Relaxed structures from a DFT study of Ge on In's site at the In core of the 90° Shockley partial in InP (F-43m)

They can include metastable forms and reference structures, such as a clean host or a free molecule. Learned potentials proposed many of the starting structures, and made any amorphous part.

The defect in the dipole's cell (GeIn287P288, charge -1), relaxed in r2SCAN:
576
Lattice="20.4103 -20.5032 0.021 22.9027 20.5032 -0.0398 0 0 16.707" pbc="T T T"
P 21.215 -17.526 0.033
In 23.597 -16.655 0.039
P 16.273 -14.103 0.036
P 23.503 -14.102 0.014
In 18.686 -13.246 0.031
P 11.418 -10.68 0.043
P 18.67 -10.681 0.017
In 13.841 -9.81 0.016
In 21.082 -9.825 0.009
P 21.131 -7.265 0
In 30.659 -6.495 -0.002
In 8.946 -6.363 0.027
P 8.846 -3.796 0.019
In 3.969 -2.979 0.031
P 39.678 -0.435 0.001
In 1.148 0.425 0.016
In 8.181 0.434 0.026
P 36.861 2.928 0.024
P 7.928 2.994 0.003
In 39.263 3.829 0.013
P 24.601 6.419 -0.016
P 31.887 6.352 0.036
P 17.437 6.45 -0.009
In 34.317 7.227 0.026
In 19.829 7.297 -0.017
In 27.026 7.259 -0.008
P 19.836 9.847 -0.004
P 27.055 9.825 -0.004
In 15.04 10.656 0.018
In 22.234 10.703 -0.011
In 29.475 10.679 0.014
P 29.441 13.248 0
P 22.183 13.258 -0.007
In 17.357 14.106 0.013
In 24.586 14.109 -0.009
P 24.464 16.666 -0.017
In 19.595 17.524 0.003
P 37.634 -3.853 0.055
In 33.009 -3.063 0.142
P 3.596 -0.432 0.06
In 37.198 0.342 0.082
In 31.891 3.762 0.088
P 14.99 13.195 0.067
In 14.552 0.591 0.183
P 33.663 -0.702 0.527
In 12.054 0.6 1.423
P 12.747 -3.718 1.928
In 12.668 -6.302 2.036
P 29.98 -0.508 1.994
P 22.945 -0.428 2.038
In 25.401 0.435 1.961
P 11.423 3.033 2.009
P 25.713 2.986 2.042
In 28.18 3.803 2.044
In 13.785 3.947 2.04
In 9.07 7.288 2.03
P 17.621 -17.516 2.13
In 20.02 -16.658 2.125
P 19.914 -14.099 2.111
P 27.087 -14.057 2.074
In 15.021 -13.281 2.126
In 22.313 -13.242 2.105
P 15.034 -10.693 2.11
P 22.282 -10.687 2.093
P 29.456 -10.679 2.065
In 31.869 -9.882 2.074
In 10.213 -9.767 2.128
In 17.458 -9.828 2.107
In 24.683 -9.833 2.084
P 31.857 -7.353 2.068
P 17.514 -7.259 2.103
P 24.71 -7.28 2.077
P 10.226 -7.171 2.114
In 19.941 -6.404 2.09
In 27.11 -6.43 2.068
P 27.198 -3.877 2.057
P 5.225 -3.819 2.129
P 20.096 -3.843 2.088
In 22.524 -2.969 2.065
In 29.596 -3.042 2.054
In 15.277 -2.93 2.052
P 15.899 -0.442 2.106
In 18.273 0.432 2.091
In 40.881 0.432 2.072
P 4.386 2.979 2.095
P 18.502 2.988 2.067
In 35.576 3.654 2.141
In 6.74 3.906 2.068
In 20.898 3.862 2.065
P 35.512 6.286 2.103
P 21.001 6.419 2.072
P 28.247 6.38 2.07
P 13.843 6.477 2.071
In 30.686 7.224 2.13
In 16.246 7.281 2.08
In 23.405 7.284 2.072
P 16.243 9.822 2.098
P 23.434 9.843 2.079
P 30.705 9.815 2.101
In 18.63 10.693 2.083
In 25.845 10.697 2.082
P 18.575 13.24 2.087
P 25.81 13.26 2.083
In 20.963 14.103 2.082
In 28.224 14.122 2.092
P 20.837 16.652 2.074
In 23.222 17.513 2.072
P 22.897 20.063 2.062
In 34.223 -6.438 2.188
In 7.643 -2.921 2.159
In 36.488 -2.879 2.151
P 7.244 -0.377 2.243
P 36.039 -0.399 2.193
In 4.791 0.437 2.155
P 33.052 2.838 2.208
P 34.155 -3.912 2.272
In 32.392 0.317 2.424
P 12.304 -0.418 3.822
In 28.814 0.421 4.023
P 30.651 -4.064 4.119
In 26.084 -2.988 4.145
In 11.636 -2.884 4.088
P 26.421 -0.441 4.12
In 37.426 0.414 4.087
P 14.923 2.974 4.108
P 22.083 2.992 4.146
In 17.312 3.841 4.148
In 10.265 3.939 4.112
In 24.508 3.856 4.131
P 10.264 6.478 4.114
P 21.226 -17.52 4.215
In 23.618 -16.658 4.21
P 16.297 -14.086 4.207
P 23.51 -14.104 4.193
In 18.708 -13.238 4.199
In 25.901 -13.247 4.182
P 11.415 -10.68 4.21
P 18.683 -10.678 4.189
P 25.859 -10.699 4.173
In 28.256 -9.865 4.156
In 13.828 -9.773 4.184
In 21.094 -9.825 4.183
P 21.138 -7.268 4.174
P 28.252 -7.329 4.155
P 13.855 -7.183 4.158
In 30.666 -6.579 4.155
In 16.306 -6.367 4.184
In 23.545 -6.407 4.166
In 9.025 -6.239 4.208
P 23.677 -3.851 4.157
P 37.708 -3.865 4.188
P 16.425 -3.802 4.184
P 9.061 -3.627 4.218
In 3.938 -2.993 4.209
In 18.894 -2.963 4.166
P 3.566 -0.446 4.203
P 19.351 -0.431 4.218
P 39.853 -0.431 4.224
In 1.154 0.433 4.189
In 14.701 0.404 4.176
In 21.784 0.441 4.151
P 29.359 2.941 4.163
P 36.911 2.964 4.226
P 7.875 3.098 4.162
In 39.306 3.855 4.183
P 31.885 6.323 4.234
P 17.408 6.398 4.164
P 24.614 6.421 4.151
In 34.312 7.224 4.177
In 12.66 7.3 4.158
In 19.803 7.266 4.159
In 27.038 7.276 4.151
P 12.648 9.834 4.159
P 19.823 9.821 4.166
P 27.078 9.848 4.164
In 15.051 10.656 4.187
In 22.22 10.687 4.168
In 29.501 10.727 4.179
P 15.024 13.191 4.221
P 22.171 13.242 4.171
P 29.507 13.312 4.172
In 17.393 14.098 4.182
In 24.572 14.095 4.171
P 24.441 16.65 4.167
In 19.664 17.524 4.18
In 31.879 3.72 4.29
In 32.953 -3.102 4.377
In 8.351 0.581 4.404
P 32.285 -0.617 5.01
In 10.845 0.587 5.636
P 30.216 -0.631 5.893
P 29.458 -10.674 6.248
In 27.119 -6.442 6.247
P 27.207 -3.891 6.235
P 20.093 -3.845 6.246
In 29.611 -3.118 6.193
In 22.518 -2.975 6.242
P 36.249 -0.46 6.182
P 22.919 -0.434 6.247
In 25.324 0.464 6.221
P 11.437 3.032 6.17
P 18.481 2.983 6.239
P 25.684 3.008 6.234
In 20.89 3.849 6.231
In 13.827 3.865 6.21
In 28.133 3.859 6.215
P 13.841 6.417 6.226
P 20.997 6.41 6.245
In 9.072 7.287 6.211
In 23.404 7.272 6.239
P 17.632 -17.506 6.322
In 20.033 -16.65 6.31
P 19.917 -14.091 6.294
P 27.091 -14.067 6.283
In 15.071 -13.224 6.289
In 22.32 -13.241 6.284
P 15.051 -10.652 6.27
P 22.285 -10.684 6.274
In 31.863 -9.858 6.269
In 10.213 -9.767 6.294
In 17.476 -9.814 6.273
In 24.687 -9.832 6.265
P 17.525 -7.252 6.258
P 24.715 -7.278 6.257
P 31.856 -7.324 6.269
P 10.225 -7.172 6.297
In 34.248 -6.488 6.33
In 19.948 -6.401 6.259
In 12.667 -6.302 6.269
P 5.207 -3.844 6.287
P 12.737 -3.714 6.267
In 36.537 -3.008 6.272
In 7.614 -2.921 6.292
In 15.244 -2.914 6.294
In 4.639 0.429 6.33
In 18.113 0.439 6.29
In 40.979 0.456 6.295
P 4.382 2.985 6.283
In 35.673 3.843 6.298
In 6.751 3.889 6.273
P 28.231 6.421 6.251
P 35.558 6.411 6.278
In 16.234 7.265 6.252
In 30.672 7.254 6.29
P 16.241 9.811 6.271
P 23.431 9.832 6.253
P 30.7 9.836 6.273
In 18.634 10.672 6.257
In 25.843 10.683 6.253
P 18.591 13.219 6.261
P 25.802 13.244 6.256
In 20.977 14.095 6.268
In 28.215 14.104 6.253
P 20.861 16.646 6.271
In 23.244 17.519 6.271
P 22.986 20.076 6.293
P 34.206 -3.949 6.409
P 7.008 -0.429 6.385
P 15.649 -0.376 6.398
P 33.247 2.925 6.398
In 33.915 0.433 6.71
P 10.58 -0.448 8.013
In 29.114 0.436 8.102
P 26.616 -0.427 8.22
In 28.283 -9.818 8.335
P 28.309 -7.267 8.337
P 13.89 -7.229 8.334
In 23.547 -6.397 8.341
In 30.713 -6.428 8.349
P 30.794 -3.867 8.322
P 16.479 -3.842 8.338
P 23.69 -3.837 8.328
In 18.922 -2.981 8.34
In 26.1 -2.956 8.306
In 11.277 -2.915 8.266
P 19.335 -0.445 8.339
In 21.742 0.449 8.316
In 37.375 0.394 8.262
P 7.945 2.984 8.34
P 22.062 2.997 8.329
P 29.393 2.979 8.276
P 15.006 3.109 8.323
In 10.301 3.91 8.261
In 17.382 3.912 8.333
In 24.485 3.87 8.32
P 10.261 6.449 8.291
P 24.595 6.427 8.337
P 17.442 6.453 8.34
In 12.664 7.261 8.309
In 19.834 7.297 8.338
In 27.02 7.268 8.343
P 12.653 9.796 8.319
P 27.052 9.832 8.35
In 22.239 10.698 8.348
P 21.235 -17.517 8.404
In 23.618 -16.647 8.387
P 16.281 -14.086 8.386
P 23.52 -14.091 8.376
In 18.697 -13.235 8.378
In 25.91 -13.222 8.369
P 11.413 -10.664 8.389
P 18.674 -10.672 8.367
P 25.884 -10.67 8.356
In 13.839 -9.803 8.365
In 21.087 -9.818 8.358
P 21.135 -7.258 8.351
In 8.947 -6.358 8.391
In 16.33 -6.398 8.352
P 37.696 -3.913 8.366
P 8.851 -3.793 8.404
In 3.983 -2.978 8.393
P 39.78 -0.445 8.353
In 1.197 0.439 8.449
P 36.891 2.938 8.387
In 31.885 3.77 8.418
In 39.298 3.853 8.368
P 31.883 6.358 8.379
In 34.307 7.25 8.362
P 19.839 9.847 8.351
In 15.047 10.644 8.361
In 29.472 10.685 8.363
P 15.009 13.187 8.406
P 22.19 13.252 8.359
P 29.441 13.253 8.352
In 17.395 14.048 8.35
In 24.594 14.105 8.353
P 24.478 16.661 8.359
In 19.645 17.5 8.356
P 3.623 -0.432 8.492
In 8.224 0.424 8.454
In 14.563 0.598 8.534
In 33.206 -3.079 8.575
P 33.949 -0.611 9.19
In 12.065 0.607 9.767
P 35.975 -0.614 10.164
P 12.761 -3.723 10.284
P 29.996 -0.495 10.269
In 25.375 0.448 10.309
P 11.43 3.037 10.346
P 27.1 -14.105 10.45
P 22.283 -10.679 10.445
P 29.449 -10.69 10.421
In 31.862 -9.904 10.424
In 24.685 -9.823 10.438
P 31.845 -7.373 10.42
P 24.719 -7.27 10.427
In 19.939 -6.404 10.44
In 27.12 -6.421 10.417
In 12.676 -6.306 10.393
P 27.218 -3.865 10.394
P 20.09 -3.843 10.437
In 22.515 -2.966 10.41
In 29.619 -3.039 10.394
In 15.287 -2.936 10.408
P 22.929 -0.424 10.389
P 18.5 2.989 10.426
P 25.703 2.995 10.392
In 6.76 3.848 10.41
In 28.166 3.818 10.394
In 20.897 3.865 10.425
In 13.793 3.951 10.384
P 35.502 6.314 10.441
P 21.001 6.423 10.432
P 28.241 6.392 10.422
P 13.842 6.478 10.419
In 9.069 7.278 10.373
In 16.249 7.274 10.43
In 23.407 7.287 10.432
P 16.245 9.814 10.447
P 23.44 9.847 10.44
In 18.634 10.681 10.444
In 25.853 10.706 10.441
P 25.826 13.272 10.446
In 20.967 14.094 10.446
In 28.243 14.143 10.447
In 23.224 17.511 10.439
P 22.859 20.059 10.445
P 17.63 -17.506 10.49
In 20.031 -16.644 10.484
P 19.91 -14.089 10.466
In 15.022 -13.273 10.474
In 22.31 -13.233 10.455
P 15.032 -10.688 10.46
In 10.214 -9.768 10.482
In 17.457 -9.827 10.457
P 17.513 -7.258 10.453
P 10.234 -7.177 10.468
In 34.228 -6.544 10.544
P 5.258 -3.786 10.495
In 36.513 -3.124 10.47
P 15.88 -0.443 10.478
In 18.258 0.432 10.46
In 40.854 0.445 10.466
P 4.389 2.985 10.461
In 35.542 3.706 10.454
In 30.676 7.241 10.469
P 30.703 9.827 10.451
P 18.578 13.231 10.457
P 20.837 16.647 10.452
In 7.685 -2.894 10.559
In 4.823 0.455 10.57
P 33.022 2.883 10.563
P 34.166 -4.014 10.697
P 7.334 -0.305 10.781
In 32.313 0.402 10.872
P 12.25 -0.416 12.173
In 28.813 0.418 12.331
In 11.659 -2.903 12.444
P 26.421 -0.441 12.447
In 10.265 3.91 12.439
P 23.498 -14.095 12.546
In 25.895 -13.257 12.531
P 18.67 -10.689 12.541
P 25.852 -10.709 12.525
In 28.248 -9.877 12.511
In 13.832 -9.777 12.541
In 21.082 -9.832 12.533
P 21.131 -7.273 12.523
P 28.239 -7.341 12.507
P 13.862 -7.188 12.513
In 30.655 -6.604 12.513
In 16.312 -6.371 12.54
In 23.538 -6.407 12.512
P 30.625 -4.088 12.463
P 23.669 -3.851 12.496
P 16.433 -3.806 12.54
In 18.9 -2.966 12.523
In 26.075 -2.987 12.476
P 39.566 -0.436 12.474
In 14.67 0.409 12.541
In 21.787 0.44 12.513
In 37.068 0.407 12.474
P 29.348 2.941 12.503
P 7.885 2.958 12.542
P 14.913 2.974 12.461
P 22.084 2.992 12.504
P 36.843 2.965 12.53
In 17.31 3.839 12.506
In 39.276 3.83 12.524
In 24.509 3.856 12.491
P 10.241 6.445 12.464
P 17.403 6.396 12.522
P 24.617 6.421 12.51
In 34.308 7.228 12.536
In 12.646 7.268 12.509
In 19.8 7.267 12.52
In 27.041 7.275 12.513
P 12.635 9.804 12.51
P 19.82 9.823 12.533
P 27.082 9.849 12.522
In 15.045 10.609 12.545
In 22.22 10.687 12.528
In 29.503 10.728 12.536
P 22.171 13.243 12.536
P 29.513 13.316 12.529
In 24.574 14.096 12.53
P 24.442 16.652 12.531
In 19.614 17.526 12.528
P 21.225 -17.516 12.572
In 23.61 -16.642 12.562
P 16.269 -14.108 12.558
In 18.685 -13.251 12.552
P 11.418 -10.681 12.563
In 9.037 -6.267 12.567
P 37.668 -3.879 12.598
P 9.099 -3.653 12.578
In 3.939 -2.99 12.566
P 3.529 -0.45 12.558
P 19.353 -0.432 12.577
In 1.115 0.436 12.556
In 31.843 3.781 12.642
P 31.871 6.363 12.579
P 15.019 13.141 12.59
In 17.377 14.072 12.551
In 32.921 -3.144 12.764
Ge 8.354 0.631 12.782
P 32.2 -0.655 13.279
In 10.871 0.592 14.011
P 30.159 -0.667 14.211
In 29.556 -3.158 14.535
P 7.063 -0.34 14.534
P 11.4 3.036 14.526
P 19.893 -14.105 14.645
P 27.09 -14.098 14.618
In 22.295 -13.249 14.637
P 15.049 -10.662 14.626
P 22.267 -10.693 14.625
P 29.445 -10.698 14.6
In 31.851 -9.888 14.622
In 17.473 -9.821 14.629
In 24.668 -9.839 14.609
P 31.831 -7.359 14.625
P 17.527 -7.259 14.614
P 24.693 -7.287 14.603
In 27.096 -6.459 14.597
In 19.95 -6.406 14.612
In 12.675 -6.312 14.626
P 20.1 -3.85 14.6
P 27.156 -3.908 14.574
P 5.233 -3.811 14.639
P 12.752 -3.721 14.623
In 22.526 -2.978 14.594
In 7.647 -2.896 14.601
P 36.054 -0.453 14.605
P 22.943 -0.439 14.597
In 18.112 0.437 14.646
In 40.778 0.424 14.591
In 4.639 0.456 14.635
In 25.356 0.452 14.577
P 4.37 3 14.632
P 18.479 2.982 14.597
P 25.691 2.999 14.588
In 13.818 3.849 14.566
In 20.89 3.848 14.589
In 28.14 3.84 14.58
In 6.748 3.861 14.644
P 13.825 6.402 14.584
P 20.999 6.41 14.602
P 28.236 6.406 14.607
P 35.55 6.394 14.627
In 9.066 7.267 14.567
In 16.223 7.252 14.612
In 23.407 7.273 14.597
P 16.233 9.798 14.638
P 23.438 9.835 14.609
P 30.701 9.837 14.63
In 18.62 10.68 14.62
In 25.852 10.69 14.61
P 18.568 13.232 14.641
P 25.818 13.256 14.611
In 20.954 14.108 14.619
In 28.232 14.123 14.612
P 20.82 16.664 14.621
In 23.207 17.526 14.613
P 22.837 20.075 14.596
P 17.592 -17.518 14.657
In 20.001 -16.665 14.655
In 15.061 -13.236 14.65
In 10.22 -9.782 14.656
P 10.236 -7.188 14.654
In 34.223 -6.528 14.686
In 36.444 -2.989 14.672
In 15.258 -2.917 14.651
P 33.19 2.967 14.717
In 35.627 3.82 14.66
In 30.671 7.256 14.659
P 34.148 -4.008 14.774
P 15.642 -0.376 14.75
In 33.63 0.452 15.05
P 10.544 -0.452 16.345
In 29.172 0.399 16.492
In 11.274 -2.928 16.606
P 26.647 -0.44 16.579
P 29.406 2.954 16.636
In 10.286 3.909 16.643
In 25.89 -13.23 16.698
P 25.859 -10.686 16.695
In 28.259 -9.852 16.688
P 28.259 -7.312 16.688
P 13.893 -7.234 16.692
In 16.333 -6.4 16.707
In 23.542 -6.403 16.698
P 30.659 -3.965 16.666
P 16.485 -3.844 16.697
P 23.687 -3.843 16.685
In 18.931 -2.985 16.696
In 26.099 -2.963 16.67
P 19.353 -0.449 16.683
In 21.763 0.441 16.666
P 22.07 2.991 16.681
P 14.994 3.104 16.68
In 17.373 3.91 16.688
In 24.494 3.861 16.676
P 10.257 6.447 16.651
In 12.661 7.259 16.673
P 12.65 9.794 16.677
